{"compound": "AgCuSb", "space_group": "P4/nmm, tetragonal", "system": "(100)-oriented surface, film thickness 12.5 Å", "method": "hybrid DFT (HSE06)", "N(E) within ~0.2 eV of EF [states/eV per atom]": 0.281}
{"compound": "NbVO5", "space_group": "Pnma", "system": "Al substituting for V, 1 in 4", "method": "AM05", "remark": "doubtful: the moment doesn't fit the electron count, so bands are partly filled on this k-mesh", "net spin magnetisation per cell [Bohr magnetons]": 1.074, "max. atomic spin moment ms [Bohr magnetons]": 0.166}